Calculated properties

Crystal & Symmetry & System & Functional & Remark & E_surf [J m⁻²] \\
\hline
LaYNiCu & F-43m & (110) surface plane, 4.9 Å slab & DFT (PBEsol) & - & 0.8 \\
Ta5Mo & Cmmm & (010) surface plane, 20.8 Å slab & HISS & doubtful: it includes the strain energy of another functional's geometry & 3.0 \\
ordered Cs0.5K0.5C & Pnma & (010) surface plane, 11.7 Å slab & r2SCAN meta-GGA & - & 0.3 \\
Cr2Rh5 & C2/c & (001) surface plane, 10.1 Å slab & DFT (PBEsol) & - & 3.0 \\